{"formula": "Ni13Fe3", "sg": "Im-3m", "xc": "r²SCAN+DMFT at 600 K with a fixed double counting", "remark": "sensitive to the assumed scattering", "paramagnet's power factor at 600 K by DMFT [μW/(cm K²)]": 14.2}